Calculated properties

DFT (r2SCAN) run on beta-Si3N4, interstitial O atom (O_i), charge +1, C1 symmetry, atom: the defect's O, with 1 N and 1 Si as neighbours finished: N–O–Si bond angle = 131 deg